crystal  symmetry  case  functional  remark  result
amorphous Ga-Zn oxide (Ga:Zn = 1:1)  -  Zn atom (bonded to 5 O at 1.95 to 2.27 Å), defect-free, quenched sample 7  r2SCAN with semicore states  such values missed their lab check; a learned potential made the glass  C_Q(⁶⁷Zn) -19.0 MHz
surface reaction CH₂NH_ads → CH₂_ads + NH_ads on Ni₂Al₃(10-11), Al termination  -  -  harmonic transition-state theory on r2SCAN+rVV10//rev-vdW-DF2  the same calculation in rev-vdW-DF2 missed its lab check on barriers  200 °C forward rate constant, log10(k/s⁻¹) -1.0; 300 °C forward rate constant, log10(k/s⁻¹) 1.6; 400 °C forward rate constant, log10(k/s⁻¹) 3.4; log₁₀(k_−1/s⁻¹), reverse step, per site with θ = 1 for each reacting adsorbate, T = 300 °C -7.4; log10 of the reaction probability per gas-surface collision at 300 °C 0.0
the aqueous conversion of [Ba(C3H3O4)(H2O)8]⁺ (capped square antiprismatic, singlet, ligand bound by 1 carboxyl O, protonated at carboxyl O) to [Ba(C3H3O4)(H2O)6]⁺ (dodecahedral, singlet, ligand bound by 2 carboxyl O, protonated at carboxyl O)  -  balanced by liquid water; ligand, in any protonation state: malonate  ωB97M-V/SMD//B3LYP-D4 with no outer waters  not checked against measurements  standard-state Gibbs free energy change (25 °C) -17.9 kJ mol⁻¹
H-terminated Si(110) (one H per top-layer Si atom)  -  O atom (in CH3O2; bonded to C, and to Si of the surface) of reacted HCOOH (turned into CH3O2 (with H from the slab, on Si)), coverage 0.80 × 10¹⁴ cm⁻²  r2SCAN on r2SCAN+rVV10 geometries  other products may be lower  Bader charge on O in the ground state -1.39 e; Bader charge on O in the core-hole state, including the charge of the hole -0.82 e; adsorbate Bader electron gain in the core-hole state (overstates charge transfer) 0.22
the reaction Pt(C2H4)F5* → PtF5* + C2H4* on Pt(111)  -  -  harmonic transition-state theory on optB88-vdW//rev-vdW-DF2  the same calculation in rev-vdW-DF2 missed its lab check on barriers  200 °C forward rate constant, log10(k/s⁻¹) 1.4; 300 °C forward rate constant, log10(k/s⁻¹) 3.9; 400 °C forward rate constant, log10(k/s⁻¹) 5.6; log₁₀(k_−1/s⁻¹), reverse step, per site with θ = 1 for each reacting adsorbate, T = 300 °C 0.5
a Si vacancy with added 4 H near the interface of pseudomorphic Si0.75Ge0.25 on Si(001)  -  3.4 Å into the Si from interface 1  r²SCAN  one site in one model; not checked against measurements  passivation reaction energy relative to H₂ molecules, with the Fermi level at Si₀.₇₅Ge₀.₂₅ midgap (negative if exothermic) -2.90 eV
amorphous 2:1:2 indium-gallium-zinc oxide  -  O atom (bonded to 3 In and 1 Zn; 3.89 Å from the defect) at an O vacancy (charge +2; the missing O was bonded to 1 In, 1 Ga and 1 Zn; nearest metals Ga at 1.9 Å, Zn at 2.0 Å, In at 2.6 Å, Ga at 3.3 Å and Ga at 3.3 Å)  r²SCAN  such values missed their lab check; a learned potential made the glass; includes a lasting rearrangement of the glass; the sign means little, as η is near 1  NQCC C_Q for ¹⁷O 3.13 MHz; ηQ 0.99
zircon-type ZrSiO₄  -  complex of a F substitutional on O and H in an interstitial position (F_{O}–Hᵢ), charge +1, spin 1/2, about C1 symmetry, nucleus: O with 1 Si at 1.62 Å and 2 Zr at 2.13 to 2.27 Å, 2.27 Å from the atom with the most spin  DD-PBE0 on HSE06 geometries  this charge is never the stable one  isotropic ¹⁷O HFCC 1.52 MHz; uniaxial hyperfine constant b of the oxygen-17 nucleus (A∥ = a + 2b) -1.31 MHz; eQV_zz/h at the ¹⁷O nucleus -2.99 MHz; N↑ − N↓ in the atom's Voronoi cell 0.016 electrons
reaction SiH2SiH2* → 2 SiH2* on Sc/Si-terminated ScSi(010) (axes c < a < b)  -  -  harmonic transition-state theory on RPBE//rev-vdW-DF2  -  200 °C forward rate constant, log10(k/s⁻¹) 5.0; 300 °C forward rate constant, log10(k/s⁻¹) 6.4; 400 °C forward rate constant, log10(k/s⁻¹) 7.4; log₁₀(k_−1/s⁻¹), reverse step, per site with θ = 1 for each reacting adsorbate, T = 300 °C 7.4
β-Si₃N₄(0001) with respective NH₂ and NH surface densities of 6.0 and 6.0 nm⁻²  -  reaction N-H* + AlH3(NEtMe2) → N-AlH2(NEtMe2)* + H2 (first ligand exchange), cell area 1.50 nm²  r2SCAN+rVV10  -  Al–N interatomic distance for the new bond in the product structure 1.82 Å
amorphous 1:3:6 indium-gallium-zinc oxide  -  O atom (of those within 4 Å) whose 1s level changes most at an O vacancy (charge 0)  r²SCAN  such values missed their lab check; a learned potential made the glass; some sites may ionize in a larger cell; some sites include a lasting rearrangement of the glass  unsigned ¹⁷O QCC (C_Q), avg. of 33 sites 3.43 MHz; minimum absolute nuclear quadrupole coupling constant C_Q of oxygen-17 among 33 sites 1.45 MHz; 33-site maximum of the magnitude of C_Q = eQV_zz/h for O-17 5.76 MHz; variability (1 SD) in the magnitude of the ¹⁷O QCC (C_Q) across 33 sites 1.36 MHz; site-averaged magnitude of C_Q for ¹⁷O coordinated to 1 Ga and 2 Zn (3 sites) 4.77 MHz
amorphous 1:4:1 indium-gallium-zinc oxide  -  Ga atom (with a share of the trapped electrons; neighbours O at 1.88, 1.89 and 1.93 Å; nearest metal Ga at 2.60 Å; 1.42 Å from the defect) at an O vacancy (charge 0; the missing O was bonded to 3 Ga; nearest metals Ga at 1.4 Å, Ga at 1.7 Å, Ga at 2.4 Å, Ga at 3.5 Å and In at 3.6 Å)  HSE06 on r2SCAN geometries  such values missed their lab check; a learned potential made the glass; the sign means little, as η is near 1  ⁷¹Ga quadrupole coupling constant (C_Q) -15.4 MHz; ηQ 0.84
reaction ScCp2Cl* → ScCpCl* + (Cp)* on Al/Sc-terminated Al3Sc(111) precovered with 15.3 Al per nm²  -  supercell area of 2.03 nm²  RPBE//rev-vdW-DF2  the surface itself rearranges; the layer rearranges into a higher form than its reference, and a lower one may exist; only an estimate, as no saddle converged; it binds differently on the clean surface; DFT didn't follow the whole path; the clean surface's value is doubtful  change in apparent activation energy relative to the clean surface, both measured from the gas phase 0.37 eV
cubic Y2O3  Ia-3  N on O's site next to interstitial H, charge +1, spin 1/2, about C1 symmetry, nucleus: O with 4 Y at 2.17 to 2.35 Å, 4.6 Å from the atom with the most spin  r2SCAN on HSE06 geometries  this charge is never the stable one  eQV_zz/h at the ¹⁷O nucleus -0.80 MHz; N↑ − N↓ in the atom's Voronoi cell 0.016 electrons
gas-phase addition MoO2Br2 + SiH3N(CH3)2 → MoO(N(CH3)2)(SiH3O)Br2  -  -  transition-state theory with Eckart tunneling on PBE0-D3(BJ)//ωB97X-D3(BJ)  not checked against measurements; may be far slower at low pressure  common logarithm of the high-pressure limiting rate coefficient in cm³ molecule⁻¹ s⁻¹ at 100 °C -18.7; common logarithm of the high-pressure limiting rate coefficient in cm³ molecule⁻¹ s⁻¹ at 200 °C -18.2; common logarithm of the high-pressure limiting rate coefficient in cm³ molecule⁻¹ s⁻¹ at 300 °C -17.9; common logarithm of the high-pressure limiting rate coefficient in cm³ molecule⁻¹ s⁻¹ at 400 °C -17.7
wurtzite aluminium nitride  P6₃mc  complex of a Sc substitutional on Al and a N vacancy defect (Sc_{Al}–Vac_{N}), charge +2, spin 1/2, about Cs symmetry, nucleus: Al with 3 N at 1.82 to 1.84 Å, 3.43 Å from the atom with the most spin  PBEsol on HSE06 geometries  the isotropic part lacks core polarization  a_iso(²⁷Al) -3.51 MHz; axial part b of the aluminum-27 hyperfine interaction (A∥ = A_iso + 2b) 2.04 MHz
reaction ZrCpCl3* → ZrCpCl2* + Cl* on Si-terminated ZrSi2(021) (axes c < a < b)  -  -  harmonic transition-state theory on RPBE//rev-vdW-DF2  the barrier may be too low, as DFT didn't follow the whole path; the reactant is unbound in this method, so this means little  200 °C forward rate constant, log10(k/s⁻¹) 11.0; 300 °C forward rate constant, log10(k/s⁻¹) 11.3; 400 °C forward rate constant, log10(k/s⁻¹) 11.5
zinc-blende gallium(III) arsenide  -  complex of Ga on the As site and a N substitutional on As (Ga_{As}–N_{As}), charge 0, spin 1, about Cs symmetry, nucleus: As with 4 Ga at 2.45 to 2.52 Å, 3.91 Å from the atom with the most spin, mean of 2 alike  r2SCAN on HSE06 geometries  the ground state is unsure  arsenic-75 quadrupolar coupling constant CQ 27.2 MHz; N↑ − N↓ in the atom's Voronoi cell 0.058 electrons
baddeleyite-type hafnium dioxide  -  complex of a F substitutional on O and a Sc substitutional on Hf (F_{O}–Sc_{Hf}), charge -1, spin 1/2, on the O site with 3 Hf at a mean 2.08 Å, about C1 symmetry, nucleus: Hf with 7 O at 2.07 to 2.24 Å, 3.22 Å from the atom with the most spin  DD-PBE0 on HSE06 geometries  hardly checked against measurements for such a metal; the orbital term is left out, and may be large; the isotropic part lacks core polarization  isotropic hyperfine coupling constant of ¹⁷⁷Hf -17.5 MHz; ¹⁷⁷Hf dipolar HFC A_dip (A∥ = A_iso + 2A_dip) 5.80 MHz
adsorbate-free Ir (111) facet  -  adsorbed product of the step NH2* → NH* + H* (earlier: NH2 is adsorbed alone), coverage 0.98 × 10¹⁴ cm⁻²  r2SCAN on r2SCAN+rVV10 geometries  the product may have lower forms  Φ_(surface+adsorbate) 5.08 eV
GeSi3  P-4m2  Pt on Ge's site, an ordered alloy  DD-RSH-CAM  spin-orbit coupling matters here, and is left out; less sure for a partly filled d or f shell; a charge may not be stable; this method missed its lab check  trap depth Ec − Et (1-/0) 0.01 eV
hydroxyl-terminated wurtzite ZnO(0001) with bridging OH at a surface density of 5.6 nm⁻²  -  surface Zn atom (bonded to 3 O, and to O of the adsorbate; 1.2 Å below the adsorbate-free surface's top heavy atom; one of 2 alike) beside intact adsorbed H2O2, coverage 0.92 × 10¹⁴ cm⁻²  HSE06 ΔSCF on r2SCAN+rVV10 geometries  the slab has an unscreened polarization field; the slab's own field lowers the top's lines by roughly 0.2 eV against the substrate's; its calibration, in a metal, may not carry over; at best metastable, as a reacted form is lower; a bond of the surface opens  Zn 2p3/2 binding energy (referenced to the vacuum level of the adsorbate-free surface, calibrated to one measured line) 1024.25 eV
Ru(C₃H₂O₄)₂(OH)(H₂O)²⁻ ion in water solution  -  octahedral, doublet, ligand bound by 4 carboxyl O; ligand, in any protonation state: malonate  B3LYP-D4/C-PCM with 12 explicit outer waters  -  ⟨r(Ru–O_carboxyl)⟩ 2.041 Å; d_avg(Ru–OH) 1.995 Å; mean Ru–O(water) bond distance 2.126 Å; number of solute–outer water hydrogen bonds with the solute as donor 3; number of solute–outer water hydrogen bonds with the solute as acceptor 9
the gas-phase protolysis SiHCl2OCH3 + CH3OH → SiHCl(OCH3)2 + HCl  -  -  ωB97X-D3(BJ)  -  entropy of reaction at 298 K and 1 bar -12.2 J/(mol K); ZPE contribution to the enthalpy of reaction -9.2 kJ mol⁻¹